Computed values

| compound | case | functional | remark | result |
|---|---|---|---|---|
| amorphous gallium-zinc oxide (2:1 Ga:Zn) | O atom (neighbours Ga at 1.89 Å (which has 4 O), Ga at 1.91 Å (5 O), Ga at 1.98 Å (5 O), Zn at 2.12 Å (4 O); 3.74 Å from the defect) at an O vacancy (charge +2; the missing O was bonded to 2 Ga and 1 Zn; nearest metals Zn at 2.2 Å, Ga at 2.9 Å, Ga at 3.4 Å, Ga at 3.4 Å and Zn at 3.4 Å) | r2SCAN with a full core hole | such values missed their lab check; a learned potential made the glass; includes a lasting rearrangement of the glass | defect-induced shift of the same atom's O K-edge onset -0.51 eV; O K-edge XANES centroid shift (same atom, with defect minus without) 0.59 eV |
| amorphous indium-gallium oxide (3:1 In:Ga) | O atom (neighbours Ga at 1.87 Å (which has 5 O), Ga at 1.92 Å (4 O), In at 2.33 Å (6 O), In at 2.45 Å (6 O); 1.84 Å from the defect) at an O vacancy (charge +2; the missing O was bonded to 3 In and 1 Ga; nearest metals In at 2.1 Å, Ga at 2.4 Å, In at 2.5 Å, In at 2.7 Å and Ga at 3.3 Å) | r2SCAN with a full core hole | such values missed their lab check; a learned potential made the glass | defect-induced shift of the same atom's O K-edge onset -0.08 eV; O K-edge XANES centroid shift (same atom, with defect minus without) -0.16 eV |
| amorphous indium gallium zinc oxide with an atomic ratio of In:Ga:Zn = 1:3:6 | O atom (neighbours Ga at 1.92 Å (which has 4 O), Ga at 2.00 Å (4 O), Zn at 2.06 Å (4 O), Zn at 2.26 Å (4 O); 2.39 Å from the defect) at an O vacancy (charge +2; the missing O was bonded to 1 Ga and 3 Zn; nearest metals Ga at 2.0 Å, Zn at 2.1 Å, Zn at 2.7 Å, Zn at 2.8 Å and Ga at 3.4 Å) | LAK with a full core hole on r2SCAN geometries | such values missed their lab check; a learned potential made the glass | defect-induced shift of the same atom's O K-edge onset 0.28 eV; O K-edge XANES centroid shift (same atom, with defect minus without) -0.25 eV |
| amorphous indium gallium zinc oxide with an atomic ratio of In:Ga:Zn = 2:1:3 | O atom (of a hydroxyl; neighbours Zn at 2.01 Å (which has 4 O), Ga at 2.19 Å (5 O), In at 2.21 Å (6 O); H at 0.980 Å; 0.98 Å from the defect) at interstitial H (charge +1; as a hydroxyl; nearest metals Zn at 2.3 Å, In at 2.3 Å, Zn at 2.4 Å, Ga at 2.7 Å and Zn at 3.0 Å) | r2SCAN with half a core hole | such values missed their lab check; a learned potential made the glass | defect-induced shift of the same atom's O K-edge onset 1.82 eV; O K-edge XANES centroid shift (same atom, with defect minus without) 1.48 eV |
| amorphous In-Ga-Zn oxide (In:Ga:Zn = 10:1:1) | O atom (neighbours In at 2.14 Å (which has 5 O), In at 2.15 Å (5 O), In at 2.26 Å (6 O), In at 2.40 Å (5 O); 2.37 Å from the defect) at an O vacancy (charge +2; the missing O was bonded to 4 In; nearest metals In at 2.1 Å, In at 2.2 Å, In at 2.5 Å, In at 2.6 Å and Zn at 3.4 Å) | r2SCAN with half a core hole | such values missed their lab check; a learned potential made the glass | defect-induced shift of the same atom's O K-edge onset -0.48 eV; O K-edge XANES centroid shift (same atom, with defect minus without) -0.20 eV |
| amorphous indium-zinc oxide (1:1 In:Zn) | O atom (of a hydroxyl; neighbours Zn at 2.03 Å (which has 5 O), In at 2.27 Å (6 O), In at 2.36 Å (5 O); H at 0.984 Å; 0.98 Å from the defect) at interstitial H (charge +1; as a hydroxyl; nearest metals Zn at 2.5 Å, Zn at 2.6 Å, Zn at 2.6 Å, In at 2.6 Å and In at 2.8 Å) | r2SCAN with half a core hole | such values missed their lab check; a learned potential made the glass | defect-induced shift of the same atom's O K-edge onset 1.94 eV; O K-edge XANES centroid shift (same atom, with defect minus without) 1.50 eV |
| amorphous indium gallium zinc oxide with an atomic ratio of In:Ga:Zn = 2:3:1 | O atom (neighbours Ga at 1.91 Å (which has 4 O), Zn at 2.08 Å (4 O), In at 2.25 Å (5 O), In at 2.31 Å (5 O); 2.26 Å from the defect) at an O vacancy (charge +2; the missing O was bonded to 1 In and 2 Ga; nearest metals In at 2.2 Å, Ga at 2.2 Å, Ga at 2.3 Å, In at 3.4 Å and Zn at 3.4 Å) | LAK with a full core hole on r2SCAN geometries | such values missed their lab check; a learned potential made the glass | defect-induced shift of the same atom's O K-edge onset 0.20 eV; O K-edge XANES centroid shift (same atom, with defect minus without) -0.57 eV |
| amorphous InGaZnO4 | O atom (of a hydroxyl; neighbours In at 2.05 Å (which has 6 O), In at 2.12 Å (6 O); H at 0.978 Å; 0.98 Å from the defect) at interstitial H (charge +1; as a hydroxyl; nearest metals Ga at 2.3 Å, In at 2.5 Å, Zn at 2.5 Å, In at 2.8 Å and In at 3.4 Å) | LAK with a full core hole on r2SCAN geometries | such values missed their lab check; a learned potential made the glass; includes a lasting rearrangement of the glass | defect-induced shift of the same atom's O K-edge onset 1.54 eV; O K-edge XANES centroid shift (same atom, with defect minus without) 1.02 eV |
| amorphous indium gallium zinc oxide with an atomic ratio of In:Ga:Zn = 1:2:1 | O atom (neighbours Ga at 1.79 Å (which has 3 O), Ga at 1.87 Å (4 O), Zn at 2.01 Å (4 O); 3.62 Å from the defect) at an O vacancy (charge +2; the missing O was bonded to 1 In, 1 Ga and 1 Zn; nearest metals In at 2.1 Å, Zn at 2.3 Å, Ga at 2.6 Å, Ga at 3.7 Å and Ga at 3.9 Å) | r2SCAN with a full core hole | such values missed their lab check; a learned potential made the glass | defect-induced shift of the same atom's O K-edge onset -0.66 eV; O K-edge XANES centroid shift (same atom, with defect minus without) -0.28 eV |
| amorphous indium-zinc oxide (1:2 In:Zn) | O atom (neighbours Zn at 1.96 Å (which has 4 O), Zn at 2.09 Å (4 O), Zn at 2.10 Å (4 O), In at 2.21 Å (5 O); 3.03 Å from the defect) at an O vacancy (charge +2; the missing O was bonded to 4 Zn; nearest metals Zn at 2.0 Å, Zn at 2.4 Å, Zn at 2.8 Å, Zn at 2.8 Å and Zn at 3.1 Å) | LAK with a full core hole on r2SCAN geometries | such values missed their lab check; a learned potential made the glass; includes a lasting rearrangement of the glass | defect-induced shift of the same atom's O K-edge onset 0.28 eV; O K-edge XANES centroid shift (same atom, with defect minus without) -0.17 eV |
| amorphous indium-gallium oxide (1:5 In:Ga) | O atom (neighbours Ga at 1.86 Å (which has 4 O), Ga at 1.90 Å (4 O), Ga at 1.92 Å (4 O); 3.82 Å from the defect) at an O vacancy (charge +2; the missing O was bonded to 1 In and 2 Ga; nearest metals In at 1.9 Å, Ga at 2.0 Å, Ga at 2.6 Å, Ga at 2.7 Å and In at 3.3 Å) | r2SCAN with a full core hole | such values missed their lab check; a learned potential made the glass; includes a lasting rearrangement of the glass | defect-induced shift of the same atom's O K-edge onset 0.65 eV; O K-edge XANES centroid shift (same atom, with defect minus without) -0.16 eV |
| amorphous In-Ga-Zn oxide (In:Ga:Zn = 2:1:1) | O atom (of a hydroxyl; neighbours Zn at 2.10 Å (which has 4 O), In at 2.21 Å (5 O), In at 2.28 Å (5 O); H at 1.007 Å; 1.01 Å from the defect) at interstitial H (charge +1; as a hydroxyl; nearest metals Ga at 2.5 Å, Zn at 2.6 Å, In at 2.7 Å, Zn at 2.8 Å and In at 3.0 Å) | r2SCAN with a full core hole | such values missed their lab check; a learned potential made the glass; includes a lasting rearrangement of the glass | defect-induced shift of the same atom's O K-edge onset 1.00 eV; O K-edge XANES centroid shift (same atom, with defect minus without) 1.04 eV |
| amorphous Ga-Zn oxide (Ga:Zn = 1:1) | O atom (neighbours Ga at 1.89 Å (which has 4 O), Ga at 1.94 Å (5 O), Zn at 1.99 Å (3 O), Zn at 2.18 Å (4 O); 2.5 Å from the defect) at an O vacancy (charge 0; the missing O was bonded to 1 Ga and 3 Zn; nearest metals Zn at 1.5 Å, Ga at 1.7 Å, Zn at 1.8 Å, Zn at 2.5 Å and Ga at 3.3 Å) | r2SCAN with a full core hole | such values missed their lab check; a learned potential made the glass | defect-induced shift of the same atom's O K-edge onset -0.01 eV; O K-edge XANES centroid shift (same atom, with defect minus without) 0.02 eV |
| amorphous indium-gallium oxide (2:1 In:Ga) | O atom (neighbours Ga at 1.81 Å (which has 4 O), In at 2.13 Å (5 O), In at 2.15 Å (7 O); 2.25 Å from the defect) at an O vacancy (charge +2; the missing O was bonded to 2 In and 2 Ga; nearest metals Ga at 2.2 Å, In at 2.6 Å, In at 2.7 Å, Ga at 2.7 Å and Ga at 3.4 Å) | r2SCAN with half a core hole | such values missed their lab check; a learned potential made the glass | defect-induced shift of the same atom's O K-edge onset 0.03 eV; O K-edge XANES centroid shift (same atom, with defect minus without) -0.41 eV |
| amorphous In-Ga-Zn oxide (In:Ga:Zn = 2:2:1) | O atom (of a hydroxyl; neighbours Ga at 1.86 Å (which has 4 O), In at 2.09 Å (6 O); H at 1.034 Å; 1.03 Å from the defect) at interstitial H (charge +1; as a hydroxyl; nearest metals Ga at 2.5 Å, Ga at 2.5 Å, In at 2.6 Å, Ga at 2.7 Å and In at 3.1 Å) | r2SCAN with a full core hole | such values missed their lab check; a learned potential made the glass | defect-induced shift of the same atom's O K-edge onset 1.51 eV; O K-edge XANES centroid shift (same atom, with defect minus without) 1.12 eV |
| amorphous In-Ga oxide (In:Ga = 1:1) | O atom (neighbours Ga at 1.82 Å (which has 4 O), Ga at 1.84 Å (4 O), In at 2.24 Å (6 O); 1.98 Å from the defect) at an O vacancy (charge +2; the missing O was bonded to 1 In and 2 Ga; nearest metals Ga at 2.2 Å, Ga at 2.3 Å, In at 2.5 Å, Ga at 2.8 Å and Ga at 3.6 Å) | r2SCAN with a full core hole | such values missed their lab check; a learned potential made the glass | defect-induced shift of the same atom's O K-edge onset 0.03 eV; O K-edge XANES centroid shift (same atom, with defect minus without) -0.29 eV |
| amorphous indium gallium zinc oxide with an atomic ratio of In:Ga:Zn = 4:1:1 | O atom (of a hydroxyl; neighbours In at 2.16 Å (which has 6 O), In at 2.23 Å (5 O), In at 2.51 Å (6 O); H at 0.988 Å; 0.99 Å from the defect) at interstitial H (charge +1; as a hydroxyl; nearest metals Ga at 2.6 Å, In at 2.6 Å, In at 2.8 Å, In at 3.0 Å and In at 3.3 Å) | LAK with a full core hole on r2SCAN geometries | such values missed their lab check; a learned potential made the glass; the structure isn't a minimum in HSE06; includes a lasting rearrangement of the glass | defect-induced shift of the same atom's O K-edge onset 1.15 eV; O K-edge XANES centroid shift (same atom, with defect minus without) 0.89 eV |
| amorphous In-Ga-Zn oxide (In:Ga:Zn = 3:2:1) | O atom (neighbours Ga at 1.83 Å (which has 3 O), Ga at 1.88 Å (4 O), Zn at 2.01 Å (4 O); 1.74 Å from the defect) at an O vacancy (charge 0; the missing O was bonded to 1 In, 1 Ga and 1 Zn; nearest metals Zn at 2.1 Å, In at 2.3 Å, Ga at 2.5 Å, Ga at 2.6 Å and Zn at 3.2 Å) | r2SCAN with half a core hole | such values missed their lab check; a learned potential made the glass | defect-induced shift of the same atom's O K-edge onset -0.64 eV; O K-edge XANES centroid shift (same atom, with defect minus without) 0.84 eV |
| amorphous indium-gallium oxide (1:2 In:Ga) | O atom (neighbours Ga at 1.86 Å (which has 4 O), Ga at 1.86 Å (4 O), In at 2.19 Å (5 O); 3.72 Å from the defect) at an O vacancy (charge 0; the missing O was bonded to 1 In and 2 Ga; nearest metals Ga at 1.6 Å, In at 1.7 Å, Ga at 1.9 Å, Ga at 3.0 Å and Ga at 3.4 Å) | r2SCAN with a full core hole | such values missed their lab check; a learned potential made the glass | defect-induced shift of the same atom's O K-edge onset 0.53 eV; O K-edge XANES centroid shift (same atom, with defect minus without) -0.05 eV |
| amorphous indium-zinc oxide (1:3 In:Zn) | O atom (neighbours In at 2.16 Å (which has 5 O), In at 2.21 Å (5 O), In at 2.32 Å (5 O), Zn at 2.48 Å (5 O); 1.65 Å from the defect) at an O vacancy (charge +2; the missing O was bonded to 3 In and 1 Zn; nearest metals In at 2.0 Å, Zn at 2.3 Å, In at 2.4 Å, In at 2.7 Å and In at 3.5 Å) | r2SCAN with a full core hole | such values missed their lab check; a learned potential made the glass; includes a lasting rearrangement of the glass | defect-induced shift of the same atom's O K-edge onset -0.54 eV; O K-edge XANES centroid shift (same atom, with defect minus without) -1.03 eV |
| amorphous indium gallium zinc oxide with an atomic ratio of In:Ga:Zn = 2:1:2 | O atom (of a hydroxyl; neighbours Zn at 1.96 Å (which has 4 O), Zn at 2.01 Å (4 O), In at 2.28 Å (6 O); H at 0.981 Å; 0.98 Å from the defect) at interstitial H (charge +1; as a hydroxyl; nearest metals Zn at 2.5 Å, Zn at 2.5 Å, Ga at 2.5 Å, In at 2.7 Å and In at 3.2 Å) | LAK with a full core hole on r2SCAN geometries | such values missed their lab check; a learned potential made the glass | defect-induced shift of the same atom's O K-edge onset 2.63 eV; O K-edge XANES centroid shift (same atom, with defect minus without) 0.73 eV |
| amorphous In-Zn oxide (In:Zn = 5:1) | O atom (of a hydroxyl; neighbours Zn at 2.02 Å (which has 4 O), In at 2.18 Å (6 O), In at 2.37 Å (6 O); H at 0.992 Å; 0.99 Å from the defect) at interstitial H (charge +1; as a hydroxyl; nearest metals Zn at 2.4 Å, In at 2.6 Å, In at 2.7 Å, In at 3.0 Å and In at 3.1 Å) | LAK with a full core hole on r2SCAN geometries | such values missed their lab check; a learned potential made the glass | defect-induced shift of the same atom's O K-edge onset 1.77 eV; O K-edge XANES centroid shift (same atom, with defect minus without) 1.10 eV |
| In₂O₃ (amorphous) | O atom (neighbours In at 2.07 Å (which has 4 O), In at 2.11 Å (5 O), In at 2.14 Å (5 O); 2.1 Å from the defect) at an O vacancy (charge +2; the missing O was bonded to 4 In; nearest metals In at 2.2 Å, In at 2.6 Å, In at 2.7 Å, In at 2.8 Å and In at 3.6 Å) | r2SCAN with half a core hole | such values missed their lab check; a learned potential made the glass; includes a lasting rearrangement of the glass | defect-induced shift of the same atom's O K-edge onset 0.27 eV; O K-edge XANES centroid shift (same atom, with defect minus without) -0.19 eV |
| amorphous indium-zinc oxide (2:1 In:Zn) | O atom (neighbours In at 2.08 Å (which has 5 O), In at 2.18 Å (5 O), In at 2.24 Å (6 O), In at 2.53 Å (6 O); 1.98 Å from the defect) at an O vacancy (charge +2; the missing O was bonded to 3 In; nearest metals In at 2.0 Å, In at 2.0 Å, In at 2.2 Å, In at 3.4 Å and In at 3.4 Å) | LAK with a full core hole on r2SCAN geometries | such values missed their lab check; a learned potential made the glass | defect-induced shift of the same atom's O K-edge onset 0.03 eV; O K-edge XANES centroid shift (same atom, with defect minus without) -0.40 eV |
| amorphous indium-zinc oxide (1:5 In:Zn) | O atom (of a hydroxyl; neighbours Zn at 2.04 Å (which has 4 O), Zn at 2.06 Å (4 O), In at 2.47 Å (6 O); H at 0.989 Å; 0.99 Å from the defect) at interstitial H (charge +1; as a hydroxyl; nearest metals Zn at 2.4 Å, Zn at 2.4 Å, Zn at 2.5 Å, In at 2.7 Å and Zn at 2.7 Å) | r2SCAN with a full core hole | such values missed their lab check; a learned potential made the glass | defect-induced shift of the same atom's O K-edge onset 1.70 eV; O K-edge XANES centroid shift (same atom, with defect minus without) 1.09 eV |
| amorphous gallium-zinc oxide (5:1 Ga:Zn) | O atom (of a hydroxyl; neighbours Ga at 1.91 Å (which has 5 O), Ga at 1.91 Å (6 O); H at 0.971 Å; 0.97 Å from the defect) at interstitial H (charge +1; as a hydroxyl; nearest metals Ga at 2.3 Å, Ga at 2.4 Å, Ga at 2.7 Å, Ga at 2.9 Å and Ga at 3.1 Å) | LAK with a full core hole on r2SCAN geometries | such values missed their lab check; a learned potential made the glass | defect-induced shift of the same atom's O K-edge onset 2.71 eV; O K-edge XANES centroid shift (same atom, with defect minus without) 1.04 eV |
| amorphous indium gallium zinc oxide with an atomic ratio of In:Ga:Zn = 1:1:2 | O atom (of a hydroxyl; neighbours Ga at 1.87 Å (which has 4 O), In at 2.16 Å (5 O); H at 1.006 Å; 1.01 Å from the defect) at interstitial H (charge +1; as a hydroxyl; nearest metals Ga at 2.5 Å, Zn at 2.6 Å, Ga at 2.7 Å, In at 2.7 Å and In at 2.8 Å) | LAK with a full core hole on r2SCAN geometries | such values missed their lab check; a learned potential made the glass; includes a lasting rearrangement of the glass | defect-induced shift of the same atom's O K-edge onset 1.61 eV; O K-edge XANES centroid shift (same atom, with defect minus without) 1.25 eV |
| amorphous In-Ga-Zn oxide (In:Ga:Zn = 1:3:2) | O atom (of those within 4 Å) whose 1s level changes most at an O vacancy (charge 0) | r2SCAN with a full core hole | such values missed their lab check; a learned potential made the glass; some sites include a lasting rearrangement of the glass | avg. O K-edge XAS ΔE_onset (32 sites, ref. same atom without defect) -0.19 eV; O K-edge XANES onset shift vs. the same atom without the defect (min of 32 sites) -0.74 eV; O K-edge absorption onset shift relative to the same atom without the defect, maximum over 32 sites 0.40 eV; 1σ width of the distribution of O K-edge absorption onset shifts over 32 sites 0.34 eV; shift in the O K-edge absorption threshold from that of the same atom with no defect, average of the 10 sites with bonds to 2 gallium and 1 zinc atoms -0.10 eV; shift in the O K-edge absorption threshold from that of the same atom with no defect, average of the 5 sites with bonds to 1 gallium and 3 zinc atoms -0.07 eV |